- a-HfO$_2$/a-In$_3$GaZn$_2$O$_8$ interface with a nearby oxygen vacancy, 2.9 Å into the amorphous In3GaZn2O8 from interface 1, total charge +1, reaction: H in the O vacancy → the vacancy + H on a nearby anion: r2SCAN + harmonic transition-state theory (remark: one path at one site in one model; only H's modes are counted; no tunnelling; not checked against measurements) factor by which the forward reaction is faster with hydrogen than with deuterium at 125 °C 1.7, factor by which the forward reaction is faster with hydrogen than with deuterium at 400 °C 1.5
- amorphous In-Zn oxide (In:Zn = 5:1), O atom (neighbours Zn at 1.99 Å (which has 4 O), In at 2.04 Å (4 O), In at 2.19 Å (6 O), In at 2.35 Å (6 O); 3.23 Å from the defect) at an O vacancy holding one H (charge +1; as H on metal; the missing O was bonded to 3 In and 1 Zn; nearest metals In at 2.0 Å, Zn at 2.5 Å, In at 2.6 Å, In at 2.8 Å and In at 3.0 Å): r2SCAN ΔSCF (remark: not checked against measurements; a learned potential made the glass; without the cell's charged background, about 0.2 eV higher per unit of positive charge) ΔE$_B$(O 1s) with respect to the pristine-film O average 0.71 eV